Computed values

Q: What does r2SCAN meta-GGA give for 3C-SiC (F-43m) with Bi on 6.25% of the C sites (3.0×10²¹ cm⁻³) (periodic array of neutral dopants, at the undoped r2SCAN lattice, no spin-orbit coupling) (remark: not checked against measurements; the mass is rough, as the band is strongly mixed)?
A: The ratio of doped to pristine band group velocity at the Fermi level, with supercell folding corrected for is 1.05.

Q: What does rev-vdW-DF2 give for a single Ir adatom on monolayer h-BN (unreacted with the surface) (remark: the same calculation in r2SCAN+rVV10 missed its lab check)?
A: The adatom binding energy E_b, free-atom reference (positive = bound) is 1.01 eV.

Q: What does ωB97X-D3(BJ) give for gaseous OsH2 (name: osmium dihydride)?
A: The central atom–ligand distance d(Os–H) is 1.591 angstrom and the H-Os-H bond angle is 106 degrees.

Task: estimate the RPBE on rescaled rev-vdW-DF2 geometries result for Rh in place of one Al atom 2.1 Å below the Al/Ni-terminated NiAl(110) surface (remark: the same calculation in rev-vdW-DF2 missed its lab check on pure metals).
Answer: formation energy of substitutional Rh on the Al site (referenced to the elemental solids) 1.07 eV and solute segregation energy (zero at the corresponding site 4.2 Å deep, negative where this site is more stable) 0.01 eV

Q: What does HSE06 hybrid DFT give for H_i migration in zinc-blende BAs (path: the lowest for long-range travel, charge -1) (remark: not checked against measurements)?
A: The E_mig is 1.08 eV, the migration volume (positive if pressure raises the barrier) is 0.5 Å³, the dE_m/dε for in-plane biaxial strain, (001) plane (ε > 0 in tension, min. over orientations) is -52 meV/%, the dE_m/dε for in-plane biaxial strain, (001) plane (ε > 0 in tension, max. over orientations) is 81 meV/%, the min. dE_m/dε over orientations (uniaxial stress ∥ [110], tensile ε > 0) is -121 meV/% and the maximum strain derivative of the migration barrier over orientations, uniaxial stress along [110] (tensile strain positive) is 71 meV/%.

Q: What does B2GP-PLYP-D3(BJ)//ωB97X-D3(BJ) give for gaseous SbH2(iPr) (name: dihydrido(isopropyl)antimony) (remark: not checked against measurements)?
A: The ionisation energy (vertical) is 8.78 eV and the AIE is 8.30 eV.

Task: estimate the r2SCAN+rVV10 result for a shorted capacitor of wurtzite Al0.67Sc0.33N (0001) between N-ended WN(0001) electrodes (8 cation planes thick, ordered alloy with zigzag chains of the rarer cation, NiAs-type WN strained to fit the film, abrupt single-domain model, planes counted from the interface that the polarization points away from) (remark: not checked against measurements; an electrode reconstructed).
Answer: out-of-plane polar shift between the cation and anion sublattices at cation layer 7 0.51 angstrom and out-of-plane polar shift between the cation and anion sublattices at cation layer 8 0.58 angstrom

Q: What does rev-vdW-DF2 give for the band of the bend of SiH bonded to C and two Si (mixed with the C-Si stretch of SiH2 bonded to C and Si; skeletal bend at C bonded to four Si; the 2nd highest in wavenumber of 3 such; one mode per cell) at the reacting site after the step Si2H6(g) → Si2H5* + H* (at the two atoms of one dimer (bare Si and bare C)) on silicon (001) (clean, 2x1 reconstruction) (2.4 nm² cell) (remark: the product may have lower forms)?
A: The harmonic frequency ω is 695 cm-1.